Computed values

According to r2SCAN+D3(BJ), Pd$_2$SnS$_6$ (space group C2/m, No. 12) has a calculated direct band gap of 0.999 eV.
According to MACE-MPA-0 (machine-learned potential), La$_2$FeAlO$_6$ (space group P4/mmm, No. 123) has a lowest Γ-point phonon frequency excluding acoustic modes (imaginary reported as negative) of -160.9 cm-1.
At the rev-vdW-DF2 level, TiO3 (space group Cmcm) (remark: without LO-TO splitting) shows an ω$_{max}$(Γ) of 950 cm-1.
According to PET-OMAD-S (machine-learned potential), HfVAg (space group P4/nmm, No. 129) has an average volume per atom of 16.9 A^3/atom.
According to r²SCAN, HgZn$_4$S$_3$Se$_2$ (space group Imm2, No. 44) has an electron effective mass m* of 0.14 m_e.
At the mBJ level, Sr$_2$BiPO$_6$ (space group Cmc2$_1$, No. 36) shows a calculated bandgap energy of 4.60 eV.
According to PBEsol, In$_3$Al$_2$P$_5$ (space group R$\bar{3}$m, No. 166) has a DOS near E$_F$ (about ±0.2 eV) of 0.472 states/eV per atom.
According to MS-B86bl, Ta$_3$NbCo$_8$Ga$_4$ (space group Pm$\bar{3}$m, No. 221) (spin-paired calculation) (remark: doubtful: it includes the strain energy of another functional's geometry) has a relative energy (reference: run with ferromagnetic initial moments) of 303.1 meV per Co atom.